Calculated properties

amorphous Si$_{0.358}$C$_{0.42}$N$_{0.222}$:H (19 at.% H, ρ = 2.584 g/cm³)
functional: r2SCAN+rVV10
remark: a learned potential made the glass
harmonic vibrational heat capacity per unit mass at 100 K: 0.170 J/(g K)
harmonic vibrational heat capacity per unit mass at 150 K: 0.337 J/(g K)
harmonic vibrational heat capacity per unit mass at 200 K: 0.501 J/(g K)
harmonic vibrational heat capacity per unit mass at 250 K: 0.651 J/(g K)
harmonic vibrational heat capacity per unit mass at 300 K: 0.783 J/(g K)
harmonic vibrational heat capacity per unit mass at 400 K: 0.991 J/(g K)

amorphous WIrB (atomic ratio W:Ir:B = 50:10:40)
functional: DFT-r2SCAN
remark: a learned potential made the glass
harmonic vibrational heat capacity per unit mass at 100 K: 0.0980 J/(g K)
harmonic vibrational heat capacity per unit mass at 150 K: 0.127 J/(g K)
harmonic vibrational heat capacity per unit mass at 200 K: 0.148 J/(g K)
harmonic vibrational heat capacity per unit mass at 250 K: 0.163 J/(g K)
harmonic vibrational heat capacity per unit mass at 300 K: 0.174 J/(g K)
harmonic vibrational heat capacity per unit mass at 400 K: 0.189 J/(g K)

amorphous Si$_{0.132}$C$_{0.868}$:H (32 at.% H, ρ = 2.151 g/cm³)
functional: r2SCAN+rVV10
remark: a learned potential made the glass
harmonic vibrational heat capacity per unit mass at 500 K: 1.41 J/(g K)
harmonic vibrational heat capacity per unit mass at 600 K: 1.59 J/(g K)

amorphous tantalum aluminum oxide (Al/(Ta+Al) = 0.06)
functional: r2SCAN+rVV10
remark: a learned potential made the glass
harmonic vibrational heat capacity per unit mass at 500 K: 0.357 J/(g K)
harmonic vibrational heat capacity per unit mass at 600 K: 0.370 J/(g K)

amorphous Al60Mg34Zr6 oxide
functional: r2SCAN+rVV10
remark: a learned potential made the glass
harmonic vibrational heat capacity per unit mass at 100 K: 0.235 J/(g K)
harmonic vibrational heat capacity per unit mass at 150 K: 0.409 J/(g K)
harmonic vibrational heat capacity per unit mass at 200 K: 0.559 J/(g K)
harmonic vibrational heat capacity per unit mass at 250 K: 0.679 J/(g K)
harmonic vibrational heat capacity per unit mass at 300 K: 0.772 J/(g K)
harmonic vibrational heat capacity per unit mass at 400 K: 0.897 J/(g K)

amorphous hafnium tantalum silicon oxide (Ta/(Hf+Ta+Si) = 0.3, Si/(Hf+Ta+Si) = 0.12)
functional: r2SCAN+rVV10
remark: a learned potential made the glass
harmonic vibrational heat capacity per unit mass at 100 K: 0.124 J/(g K)
harmonic vibrational heat capacity per unit mass at 150 K: 0.183 J/(g K)
harmonic vibrational heat capacity per unit mass at 200 K: 0.229 J/(g K)
harmonic vibrational heat capacity per unit mass at 250 K: 0.265 J/(g K)
harmonic vibrational heat capacity per unit mass at 300 K: 0.292 J/(g K)
harmonic vibrational heat capacity per unit mass at 400 K: 0.329 J/(g K)

amorphous aluminum barium silicon zirconium oxide (Ba/(Al+Ba+Si+Zr) = 0.25, Si/(Al+Ba+Si+Zr) = 0.16, Zr/(Al+Ba+Si+Zr) = 0.05)
functional: r2SCAN+rVV10
remark: a learned potential made the glass
harmonic vibrational heat capacity per unit mass at 100 K: 0.213 J/(g K)
harmonic vibrational heat capacity per unit mass at 150 K: 0.314 J/(g K)
harmonic vibrational heat capacity per unit mass at 200 K: 0.398 J/(g K)
harmonic vibrational heat capacity per unit mass at 250 K: 0.465 J/(g K)
harmonic vibrational heat capacity per unit mass at 300 K: 0.519 J/(g K)
harmonic vibrational heat capacity per unit mass at 400 K: 0.595 J/(g K)

amorphous Ge–Sb–Se (18 at.% Ge, 6 at.% Sb and 76 at.% Se)
functional: r2SCAN+rVV10
remark: a learned potential made the glass
harmonic vibrational heat capacity per unit mass at 100 K: 0.216 J/(g K)
harmonic vibrational heat capacity per unit mass at 150 K: 0.256 J/(g K)
harmonic vibrational heat capacity per unit mass at 200 K: 0.277 J/(g K)
harmonic vibrational heat capacity per unit mass at 250 K: 0.288 J/(g K)
harmonic vibrational heat capacity per unit mass at 300 K: 0.294 J/(g K)
harmonic vibrational heat capacity per unit mass at 400 K: 0.301 J/(g K)